compound  symmetry  functional  result
K2Nd2IrO7  R-3c  r²SCAN  centroid of the K-projected phonon DOS 145 cm-1; centroid of the Nd-projected phonon DOS 133 cm-1; centroid of the Ir-projected phonon DOS 195 cm-1; centroid of the O-projected phonon DOS 396 cm-1
TaAs  I4_1md  r²SCAN  first moment of the normalized phonon density of states 185 cm-1; TD derived from the average phonon frequency 355 K; maximum phonon gap width Δω_max 26 cm-1; ZPVE 34.4 meV per atom; constant-volume specific heat capacity at 298 K 0.181 J/g·K
tetragonal MgH2  -  r²SCAN  centroid of the Mg-projected phonon DOS 245 cm-1; centroid of the H-projected phonon DOS 1012 cm-1
Li4(BH4)(NH2)3  I213  r²SCAN  centroid of the Li-projected phonon DOS 370 cm-1; centroid of the B-projected phonon DOS 571 cm-1; centroid of the N-projected phonon DOS 447 cm-1; centroid of the H-projected phonon DOS 1473 cm-1
Na3Ag3W2O6F6  R-3  r²SCAN  centroid of the Na-projected phonon DOS 175 cm-1; centroid of the Ag-projected phonon DOS 78 cm-1; centroid of the W-projected phonon DOS 190 cm-1; centroid of the O-projected phonon DOS 435 cm-1; centroid of the F-projected phonon DOS 287 cm-1
WCl3  P1  r2SCAN+U+rVV10  centroid of the W-projected phonon DOS 134 cm-1; centroid of the Cl-projected phonon DOS 218 cm-1
K2LiVO4  C2/m  r²SCAN  centroid of the K-projected phonon DOS 126 cm-1; centroid of the Li-projected phonon DOS 419 cm-1; centroid of the V-projected phonon DOS 423 cm-1; centroid of the O-projected phonon DOS 399 cm-1
MgZrN2  R-3m  r²SCAN  centroid of the Mg-projected phonon DOS 280 cm-1; centroid of the Zr-projected phonon DOS 215 cm-1; centroid of the N-projected phonon DOS 486 cm-1
TbCu(SO4)(OH)3  Pnma  r²SCAN  centroid of the Tb-projected phonon DOS 136 cm-1; centroid of the Cu-projected phonon DOS 203 cm-1; centroid of the H-projected phonon DOS 1687 cm-1; centroid of the S-projected phonon DOS 687 cm-1; centroid of the O-projected phonon DOS 474 cm-1
Cu2ZnGeTe3S  Cm  r2SCAN+rVV10  centroid of the Cu-projected phonon DOS 129 cm-1; centroid of the Zn-projected phonon DOS 135 cm-1; centroid of the Ge-projected phonon DOS 179 cm-1; centroid of the Te-projected phonon DOS 119 cm-1; centroid of the S-projected phonon DOS 261 cm-1
Rb2Zr3OF12  R-3m  r²SCAN  centroid of the Rb-projected phonon DOS 83 cm-1; centroid of the Zr-projected phonon DOS 245 cm-1; centroid of the O-projected phonon DOS 498 cm-1; centroid of the F-projected phonon DOS 302 cm-1
ramsdellite TiO2  -  r²SCAN  centroid of the Ti-projected phonon DOS 289 cm-1; centroid of the O-projected phonon DOS 448 cm-1